Formula	Space group	System	Theory	E_vac − E_F [eV]
Cu7Ni3(100)	C2/m, No. 12	12.4 Å thick film	HSE06	4.2
MgZr3Rh4	R-3m	(11-20) surface, 11.4 Å film	r²SCAN	4.1
AgGa2Rh2(100)	P4/mbm, No. 127	7.1 Å thick film	HSE06	4.4
Ag4CuIn	P4/mmm	(110) surface, 6.3 Å film	r²SCAN	4.3
Al5CoCu4(100)	C2/m, No. 12	5.0 Å thick film	HSE06	3.8
B4ReU(010)	Cmmm, No. 65	9.3 Å thick film	r2SCAN+SOC	3.2
BIr4Mg2Sc2(101)	I4/mmm, No. 139	4.7 Å thick film	GAM	4.2
CrV	-	(010) film, around 10 Å thick, {110} surface in the parent cubic setting	r²SCAN	5.0
Au4Ag	C2/m	(110) surface, 6.9 Å film	PBEsol	5.1
Sc2PtPdGa4	Amm2	(010) surface, 4.2 Å film	r²SCAN	4.3
InLaSc(001)	P4/nmm, No. 129	7.8 Å thick film	LDA	2.8
HfRh2Y2(100)	P4/mbm, No. 127	6.9 Å thick film	PBEsol	3.4
Ag2GaSr2(100)	C2/c, No. 15	10.0 Å thick film	HSE06	2.5
LaFe2PN	Cmcm	(100) surface, 5.6 Å film	SOGGA	3.7
HfPdNi	I4mm	(110) surface, 11.6 Å film	PBEsol	4.2
Al2Ca4N	-	(110) film, ~8 Å thick, indexed on the ordered crystal's axes	HSE12s	2.8